DFT results

Crystal & Case & Method & Result \\
\hline
pair of neutral Sb and Xe atoms in vacuum & for the lowest state found, signed by the polarity of the xenon end & scalar-relativistic r2SCAN & μ(R = 3.75 Å) 0.41 D; μ(R = 4 Å) 0.24 D \\
gaseous MoH(O)2(acac) & acac: acetylacetonate & ωB97X-D3(BJ) & dipole moment 7.34 D \\
pair of neutral B and S atoms in vacuum & for the lowest state found, signed by the polarity of the sulfur end & scalar-relativistic r2SCAN & μ(R = 0.07 Å) 3.12 D; μ(R = 0.1 Å) 3.78 D; μ(R = 0.125 Å) 3.83 D; μ(R = 0.15 Å) 3.98 D; μ(R = 0.2 Å) 4.23 D; μ(R = 0.25 Å) -3.16 D \\
gaseous Nb(NH2NH)Br4 & - & ωB97X-D3(BJ) & dipole moment 6.96 D \\
pair of neutral Sc and Hg atoms in vacuum & for the lowest state found, signed by the polarity of the mercury end & scalar-relativistic r2SCAN & μ(R = 0.3 Å) 0.07 D; μ(R = 0.35 Å) 2.52 D; μ(R = 0.4 Å) 0.04 D; μ(R = 0.45 Å) -2.01 D; μ(R = 0.5 Å) -1.95 D; μ(R = 0.6 Å) -4.13 D \\
pair of neutral Ag and Re atoms in vacuum & for the lowest state found, signed by the polarity of the rhenium end & scalar-relativistic r2SCAN & μ(R = 0.4 Å) -1.43 D; μ(R = 0.45 Å) 1.33 D; μ(R = 0.5 Å) 1.37 D; μ(R = 0.6 Å) -0.36 D; μ(R = 0.7 Å) 2.50 D; μ(R = 0.8 Å) 2.51 D \\
gaseous GeCl2(py) & py: pyridine & PBE0-D3(BJ) & dipole moment 7.77 D; HOMO energy, E_HOMO -6.88 eV; calculated E_gap (HOMO-LUMO) 4.63 eV; ZPE 245.7 kJ mol⁻¹; molar entropy under standard conditions of pressure, 298 K 417 J/(mol K); wavenumber of the strongest IR-active mode in the harmonic approximation 335 cm-1 \\
gaseous NbEtF4 & - & PBE0-D3(BJ) & dipole moment 2.06 D; HOMO energy, E_HOMO -8.52 eV; calculated E_gap (HOMO-LUMO) 5.75 eV; ZPE 193.3 kJ mol⁻¹; molar entropy under standard conditions of pressure, 298 K 407 J/(mol K); wavenumber of the strongest IR-active mode in the harmonic approximation 725 cm-1 \\
gaseous W(NH2O)(OH)Cl2 & - & ωB97X-D3(BJ) & dipole moment 5.26 D \\
gaseous CHCCHCO & - & PBE0-D3(BJ) & electric dipole moment 0.88 D; HOMO eigenvalue -6.73 eV; calculated ΔE_HOMO-LUMO 5.25 eV; zero-point energy 111.8 kJ mol⁻¹; molar entropy in the standard state at 298 K 295 J/(mol K) \\
gaseous Mo(SiH3O)2Br2 & - & ωB97X-D3(BJ) & dipole moment 1.83 D \\
gaseous CrOF2 & name: difluorooxochromium & ωB97M-V without VV10//ωB97X-D3(BJ) & dipole moment 0.66 D \\
gaseous VHCl3 & - & ωB97X-D3(BJ) & dipole moment 0.64 D \\
pair of neutral Li and Be atoms in vacuum & for the lowest state found, signed by the polarity of the beryllium end & scalar-relativistic r2SCAN & μ(R = 0.05 Å) 0.01 D; μ(R = 0.07 Å) 0.04 D; μ(R = 0.1 Å) 0.28 D; μ(R = 0.125 Å) -0.19 D; μ(R = 0.15 Å) -0.27 D; μ(R = 0.2 Å) -0.44 D \\
gaseous P(NMe2) & name: (dimethylamido)phosphorus & ωB97M-V without VV10//ωB97X-D3(BJ) & dipole moment 3.01 D \\
gaseous Ge(SiH3)Cl3 & - & PBE0-D3(BJ) & dipole moment 3.04 D; HOMO energy, E_HOMO -8.70 eV; calculated E_gap (HOMO-LUMO) 6.96 eV; ZPE 76.6 kJ mol⁻¹; molar entropy under standard conditions of pressure, 298 K 389 J/(mol K); wavenumber of the strongest IR-active mode in the harmonic approximation 842 cm-1 \\
pair of neutral Ni and Pb atoms in vacuum & for the lowest state found, signed by the polarity of the lead end & scalar-relativistic r2SCAN & μ(R = 0.8 Å) 0.98 D; μ(R = 0.9 Å) -0.86 D; μ(R = 1 Å) 1.70 D; μ(R = 1.1 Å) 0.18 D; μ(R = 1.2 Å) -0.43 D; μ(R = 1.3 Å) -0.30 D \\
pair of neutral V and I atoms in vacuum & for the lowest state found, signed by the polarity of the iodine end & scalar-relativistic r2SCAN & μ(R = 2.2 Å) -2.90 D \\
an isolated pair of neutral Ga and Mo atoms & lowest electronic state found, positive if the Mo end is positive & scalar-relativistic r2SCAN & μ(R = 0.3 Å) -1.66 D; μ(R = 0.35 Å) -1.12 D; μ(R = 0.4 Å) 0.36 D; μ(R = 0.45 Å) 0.46 D; μ(R = 0.5 Å) 3.27 D; μ(R = 0.6 Å) 3.85 D \\
gaseous BMe2(tBu) & - & PBE0-D3(BJ) & dipole moment 0.14 D; HOMO energy, E_HOMO -7.66 eV; calculated E_gap (HOMO-LUMO) 7.38 eV; ZPE 520.4 kJ mol⁻¹; molar entropy under standard conditions of pressure, 298 K 407 J/(mol K); wavenumber of the strongest IR-active mode in the harmonic approximation 1325 cm-1 \\
gaseous SnMe3(NMe2) & name: (dimethylamido)trimethyltin & ωB97M-V without VV10//ωB97X-D3(BJ) & dipole moment 0.95 D \\
pair of neutral Cu and Sb atoms in vacuum & for the lowest state found, signed by the polarity of the antimony end & scalar-relativistic r2SCAN & μ(R = 2.2 Å) -1.91 D \\
pair of neutral Cr and Zn atoms in vacuum & for the lowest state found, signed by the polarity of the zinc end & scalar-relativistic r2SCAN & μ(R = 2 Å) -0.51 D; μ(R = 2.2 Å) -0.55 D; μ(R = 2.4 Å) -0.53 D \\
gaseous CoF2 & - & PBE0-D3(BJ) & dipole moment 0.00 D; HOMO energy, E_HOMO -8.89 eV; calculated E_gap (HOMO-LUMO) 4.93 eV; ZPE 10.2 kJ mol⁻¹; molar entropy under standard conditions of pressure, 298 K 261 J/(mol K); wavenumber of the strongest IR-active mode in the harmonic approximation 771 cm-1 \\